compound, space group, case, method, remark, indium-115 isotropic HFC constant [MHz], ¹¹⁵In dipolar hyperfine coupling T (A∥ = A_iso + 2T) [MHz]
bixbyite In2O3, -, "yttrium at the indium position (YIn), charge +1, spin 1/2, on the In site with 6 O at a mean 2.19 Å, about C2 symmetry, nucleus: In with 6 O at 2.15 to 2.18 Å, 2.15 Å from the atom with the most spin", DFT-HSE06, the isotropic part lacks core polarization, -253, -7.61
InGaZnO4, P2/m, "lithium at the zinc position adjacent to nitrogen at the oxygen position (LiZn–NO), Ga and Zn ordered in rows, charge +3, spin 1/2, on the O site with 2 Ga and 2 Zn at a mean 1.99 Å, about C1 symmetry, nucleus: In with 6 O at 2.08 to 2.24 Å, 3.05 Å from the atom with the most spin", r2SCAN on HSE06 geometries, the isotropic part lacks core polarization, 46.6, 4.01